Computed values

Q: What does rev-vdW-DF2//r²SCAN+rVV10 give for O2 on the (101) surface of α-cristobalite SiO2 carrying 4.9 OCH3 groups per nm² (intact molecule, surface coverage 0.61 nm^-2) (remark: not checked against measurements; at best metastable, as a reacted form is lower in r2SCAN+rVV10)?
A: The adsorption energy (negative if bound) is -0.07 eV.

Q: What does optB86b-vdW on r²SCAN geometries give for beryllium diffusion by exchange with a vacancy in Ag in Fm-3m, #225 (replacing silver, with a silver-site vacancy as its partner) (remark: the same calculation in r2SCAN missed its lab check on differences between solutes)?
A: The activation energy of diffusion with equilibrium vacancies is 1.23 eV and the activation energy of diffusion at a fixed vacancy concentration is 0.29 eV.